Mg2NiPd (#123) by r2SCAN => real dielectric function ε_1(633 nm) -7.3, absorptive part ε_2 of the complex permittivity for 633 nm light 15
TaPd2Pt8 (C2/m) by r2SCAN => real dielectric function ε_1(633 nm) -17, absorptive part ε_2 of the complex permittivity for 633 nm light 27
La2CuZn3Al4 (#115) by r2SCAN => real dielectric function ε_1(633 nm) -0.24, absorptive part ε_2 of the complex permittivity for 633 nm light 23
Zr6CoNi (#38) by r2SCAN => real dielectric function ε_1(633 nm) -2.7, absorptive part ε_2 of the complex permittivity for 633 nm light 26
BaPt2Zn3 (C2/m) by r2SCAN => real dielectric function ε_1(633 nm) -8.1, absorptive part ε_2 of the complex permittivity for 633 nm light 14
V4AuInC2 (#187) by r2SCAN => real dielectric function ε_1(633 nm) -1.0, absorptive part ε_2 of the complex permittivity for 633 nm light 29
YRhBi (#189) by r2SCAN => real dielectric function ε_1(633 nm) 8.0, absorptive part ε_2 of the complex permittivity for 633 nm light 13
YNiIr2B (#123) by r2SCAN => real dielectric function ε_1(633 nm) 6.9, absorptive part ε_2 of the complex permittivity for 633 nm light 25
Sc2CuAu (#123) by r2SCAN => real dielectric function ε_1(633 nm) -3.2, absorptive part ε_2 of the complex permittivity for 633 nm light 7.0
Ta4ZnGe (#124) by r2SCAN => real dielectric function ε_1(633 nm) 8.1, absorptive part ε_2 of the complex permittivity for 633 nm light 24
Ba2Mg2Ga (#15) by r2SCAN => real dielectric function ε_1(633 nm) -3.0, absorptive part ε_2 of the complex permittivity for 633 nm light 17
Mo5Sb4 (I4/m) by r2SCAN => real dielectric function ε_1(633 nm) 11, absorptive part ε_2 of the complex permittivity for 633 nm light 18
BaSb2As (C2/m) by r2SCAN+rVV10 => real dielectric function ε_1(633 nm) 13, absorptive part ε_2 of the complex permittivity for 633 nm light 13
Ni4GeB (#15) by r2SCAN => real dielectric function ε_1(633 nm) -7.2, absorptive part ε_2 of the complex permittivity for 633 nm light 17
Sc2Ni3Rh (#166) by r2SCAN => real dielectric function ε_1(633 nm) -9.5, absorptive part ε_2 of the complex permittivity for 633 nm light 29
LaInGa (Imma) by r2SCAN => real dielectric function ε_1(633 nm) 3.0, absorptive part ε_2 of the complex permittivity for 633 nm light 15
TiIr3Ga2 (P4/mmm) by r2SCAN => real dielectric function ε_1(633 nm) 7.7, absorptive part ε_2 of the complex permittivity for 633 nm light 16
Ca2Pt4Ge3Si (#115) by r2SCAN => real dielectric function ε_1(633 nm) -11, absorptive part ε_2 of the complex permittivity for 633 nm light 13
TaIrCu (Imm2) by r2SCAN => real dielectric function ε_1(633 nm) 5.4, absorptive part ε_2 of the complex permittivity for 633 nm light 18
PtAu2Sn4 (C2/m) by r2SCAN => real dielectric function ε_1(633 nm) -9.9, absorptive part ε_2 of the complex permittivity for 633 nm light 25
Sc2RuZn4 (P4/nmm) by r2SCAN => real dielectric function ε_1(633 nm) 2.4, absorptive part ε_2 of the complex permittivity for 633 nm light 24
ZnNb6S8 (#147) by r2SCAN => real dielectric function ε_1(633 nm) 12, absorptive part ε_2 of the complex permittivity for 633 nm light 11
Sr2Pt3AuGe4 (#115) by r2SCAN => real dielectric function ε_1(633 nm) -9.5, absorptive part ε_2 of the complex permittivity for 633 nm light 14
Cu3AuIn (#74) by r2SCAN => real dielectric function ε_1(633 nm) -10, absorptive part ε_2 of the complex permittivity for 633 nm light 11
ScNbRh6 (#187) by r2SCAN => real dielectric function ε_1(633 nm) 10, absorptive part ε_2 of the complex permittivity for 633 nm light 34
Ca2PdPt3Al4 (#115) by r2SCAN => real dielectric function ε_1(633 nm) -13, absorptive part ε_2 of the complex permittivity for 633 nm light 12
La2PtCu (Amm2) by r2SCAN => real dielectric function ε_1(633 nm) -2.4, absorptive part ε_2 of the complex permittivity for 633 nm light 11
SrMgSn2 (#123) by r2SCAN => real dielectric function ε_1(633 nm) -13, absorptive part ε_2 of the complex permittivity for 633 nm light 12
La2Ni4PdP3 (P-4m2) by r2SCAN => real dielectric function ε_1(633 nm) 0.94, absorptive part ε_2 of the complex permittivity for 633 nm light 16
Sr2CaPdPt8 (#166) by r2SCAN => real dielectric function ε_1(633 nm) -8.5, absorptive part ε_2 of the complex permittivity for 633 nm light 21
La2RuAg (Amm2) by r2SCAN => real dielectric function ε_1(633 nm) -1.8, absorptive part ε_2 of the complex permittivity for 633 nm light 20
YZrNi8B2 (#191) by r2SCAN => real dielectric function ε_1(633 nm) -6.4, absorptive part ε_2 of the complex permittivity for 633 nm light 24